First-principles data

[LDA] orthorhombic SnGeSi₄ (Imm2), -0.75% biaxial strain in the (001) plane: strain energy = 1.138 meV per atom, average in-plane stress (tensile positive) = -1.091 GPa
[LDA] hexagonal TiMoN₂ (P6̄m2), P-6m2 order with 12% unlike pairs: computed electronic band gap = 0.00 eV
[PET-OMAD-S+D3(BJ) (machine-learned potential)] monoclinic LiGaS₂ (P2₁): formation energy = -1.09 eV per atom
[PET-OMat-S (machine-learned potential)] cubic AuHg₃ (Pm3̄m) (remark: doubtful: the cell is unstable against strain in DFT): elastic stiffness c11 = 59.92 GPa, elastic stiffness c12 = 50.86 GPa, elastic stiffness c44 = -8.15 GPa
[r2SCAN] hexagonal Ta₄Ru₂C₃N₃ (P6̄2m), +3% biaxial strain in the (10-10) plane (remark: doubtful): electronic DOS in a window of about ±0.4 eV centered on the Fermi energy = 0.541 states/eV per atom
[PBEsol+U] AuCu2Cl3 (Cmc21): me* = 0.35 m_e
[vdW-DF-cx] Cd2SSe (P-4m2), -1.5% biaxial strain in the (001) plane: computed minimum vertical band gap = 0.805 eV
[PBEsol] monoclinic ScCu₂InO₄ (C2/m), +3% uniaxial strain along [001]: strain energy = 4.655 meV per atom, axial stress under uniaxial loading (tensile positive) = 3.954 GPa
[rVV10] trigonal Ge₂SbGaTe₅ (P3m1), P3m1 order with 10% unlike pairs (remark: doubtful: the average over energy may be far from the value at the Fermi level itself, and can even change the other way): electronic DOS in a window of about ±0.4 eV centered on the Fermi energy = 0.369 states/eV per atom
[PET-OMat-S (machine-learned potential)] monoclinic In₃AlAs₂Bi₂ (Cm): lowest q = 0 optical phonon frequency ν_opt (minus sign if imaginary) = 27.76 cm-1
[PBEsol] hexagonal MoMn₆Co (P6̄m2): mean atomic volume = 10.9 Å3/atom
[PBE] Si2CGe (Cm): electronic DOS in a window of about ±0.2 eV centered on the Fermi energy = 0.120 states/eV per atom